Formula	Symmetry	System	Functional	Remark	Result
FePt2Ni2	R3m	(11-20) surface, 5.3 Å film	PBEsol	-	work function 4.92 eV
2H-MoTe2	P63/mmc, No. 194	lithium-for-molybdenum substitution, 1 out of 8	PBEsol	doubtful: it includes the strain energy of another functional's geometry	substitution energy 1.75 eV
Fe4Co3Pd	I4/mmm, No. 139	rhodium-for-cobalt substitution (next to 4 Co and 8 Fe), 1 out of 12	LDA	-	density of states within about 0.4 eV of the Fermi level 1.044 states/eV per atom; spin polarisation near the Fermi level -50.08 %; net spin moment of the cell 63.33 μB; largest spin moment on one atom 2.702 μB
Pb2Sn6Se5S3	Cm, No. 8	-	LDA	-	electron effective mass 0.19 electron masses
Cs2AgVS4	Fddd, No. 70	tungsten-for-vanadium substitution, 1 out of 4	PBEsol	-	substitution energy 1.80 eV
ZrTa3C4	I4/mmm	neutral Ta vacancy (site 2 of 2), 32-atom cell	r2SCAN	-	density of states within about 0.4 eV of the Fermi level 0.229 states/eV per atom
β-MgMoO4	C2/m	Mn substituting for Mg (site 2 of 2), 1 in 8	PBEsol	-	net spin moment of the cell 5 μB; largest spin moment on one atom 4.054 μB
Ga5AlN3As3	P3m1	Zn substituting for Ga (site 5 of 5), 1 in 15	SOGGA11	doubtful: the cell isn't fully relaxed	density of states within about 0.4 eV of the Fermi level 0.141 states/eV per atom
NpSe3	P21/m, No. 11	2D form, 1 ML	PBEsol+D4	-	magnetic moment 0.75 μB per atom
PdAu2In	P4/mmm, No. 123	-	HSE06	-	density of states within about 0.4 eV of the Fermi level 0.338 states/eV per atom
BaZn2Al	R-3m, No. 166	(11-20) surface plane, 8.8-Å-thick slab	PBEsol	-	surface energy 0.74 J/m²
Mn2Ge	P63/mmc, No. 194	(10-10) surface plane, 3.6-Å-thick slab	r²SCAN+SOC	doubtful: it includes the strain energy of another functional's geometry	surface energy 1.20 J/m²